Calculated properties

compound; space group; case; theory; remark; result
HfTiO4; C2/m; (110) surface, 10.9 Å film; GGA-PBEsol; -; E_vac − E_CBM 4.02 eV
ZnSe; I-4m2; neutral Zn vacancy, under -1% of biaxial strain in the (001) plane, 32-atom cell, Se-rich; revPBE+D3(BJ); doubtful: it includes the strain energy of another functional's geometry; ΔEf 2.21 eV
Bi2Sb2SeTe5; -; Sn atom occupying a Sb lattice site (next to 1 Se and 5 Te) in a sheet, substitution level 1/4; GGA-PBEsol; doubtful; E_vac − EF 4.82 eV
cubic Cs2ZrI6(111); -; thickness t = 20.0 Å; PET-OMat-S (machine-learned potential); -; surface energy 0.02 J m⁻²